Computed values

rutile GeO2 (P42/mnm), Cd on Ge's site, charge -1, spin 1/2, about D2h symmetry, nucleus: Ge with 6 O at 1.79 to 1.93 Å, 3.48 Å from the atom with the most spin, mean of 4 alike by r2SCAN on HSE06 geometries -> e²qQ/h of ⁷³Ge 39.0 MHz, net unpaired spin inside the atomic Voronoi polyhedron 0.000 electrons
A-type La2O3, Ge(La)–H(i) complex, charge +1, spin 1/2, about Cs symmetry, nucleus: Ge with 4 O at 1.86 to 1.93 Å, part of the defect and with the most spin by DD-PBE0 on HSE06 geometries (remark: this charge is never the stable one) -> e²qQ/h of ⁷³Ge 27.5 MHz, net unpaired spin inside the atomic Voronoi polyhedron 0.340 electrons
baddeleyite (ZrO2), Ge(Zr)–Sc(Zr) complex, charge 0, spin 1/2, about C1 symmetry, nucleus: Ge with 6 O at 1.86 to 2.02 Å, part of the defect, 1.86 Å from the atom with the most spin by r2SCAN on HSE06 geometries (remark: a lower, rearranged state exists) -> e²qQ/h of ⁷³Ge 6.76 MHz, net unpaired spin inside the atomic Voronoi polyhedron -0.006 electrons
cubic In2O3, Ge(In)–Mg(In) complex, charge +1, spin 1/2, on the In site with 6 O at a mean 2.18 Å and the In site with 6 O at a mean 2.19 Å, about C1 symmetry, nucleus: Ge with 6 O at 1.91 to 1.98 Å, part of the defect, 5.12 Å from the atom with the most spin by r2SCAN on HSE06 geometries (remark: a lower, rearranged state exists) -> e²qQ/h of ⁷³Ge -11.0 MHz, net unpaired spin inside the atomic Voronoi polyhedron 0.000 electrons
α-Al2O3 (R-3c), Ca on Al's site next to Ge on Al's site, charge +2, spin 1, about C1 symmetry, nucleus: Ge with 6 O at 1.87 to 1.93 Å, part of the defect, 5.3 Å from the atom with the most spin by r2SCAN on HSE06 geometries -> e²qQ/h of ⁷³Ge -3.67 MHz, net unpaired spin inside the atomic Voronoi polyhedron 0.000 electrons
wurtzite AlN, Ge(Al)–H(i) complex, charge +1, spin 1/2, about Cs symmetry, nucleus: Ge with 4 N at 1.87 Å, part of the defect, 2.52 Å from the atom with the most spin by r2SCAN on HSE06 geometries (remark: this charge is never the stable one) -> e²qQ/h of ⁷³Ge -3.68 MHz, net unpaired spin inside the atomic Voronoi polyhedron 0.001 electrons
4H-SiC, B(C)–Ge(Si) complex, 4H polytype, charge 0, spin 1/2, on the hexagonal site of Si and the quasi-cubic site of C, about C1 symmetry, nucleus: Ge with 3 C at 1.94 to 1.99 Å and 1 B at 2.01 Å, part of the defect, 2.01 Å from the atom with the most spin by r2SCAN on HSE06 geometries -> e²qQ/h of ⁷³Ge -22.9 MHz, net unpaired spin inside the atomic Voronoi polyhedron 0.058 electrons